amorphous SiO2 surface with an OH density of 4.1 nm⁻², etch step (*O)3Si(OH) + HF(g) + NH3(g) → (*O)2SiF(OH) + *OH + NH3(g) (HF breaking the Si-O back bond, with NH3 as the proton's relay), at a site where one Si atom starts bonded to O at 1.60, O at 1.63, O at 1.64, O at 1.64 Å, 1.45 nm² cell by RPBE//r2SCAN+rVV10 (remark: not checked against measurements; a better way to the gas may need less; one patch of a glass that a learned potential made; one site of one small amorphous model; the surface is metastable, as it has a lower form) => product desorption energy 0.37 eV